MACE-MPA-0 (machine-learned potential) run on AuRhGeS4 [Imma] finished: Voigt–Reuss–Hill shear modulus = 31.95 GPa, Young's modulus (Voigt–Reuss–Hill average) = 85.30 GPa, Hill-averaged Poisson ratio = 0.335, longitudinal sound velocity vl (polycrystalline) = 4.573 km/s, polycrystalline transverse sound velocity = 2.279 km/s, θD from elastic constants = 283.8 K
PET-OMat-S (machine-learned potential) run on TaNb5C6 [R32] finished: Voigt–Reuss–Hill shear modulus = 56.87 GPa, Young's modulus (Voigt–Reuss–Hill average) = 157.0 GPa, Hill-averaged Poisson ratio = 0.381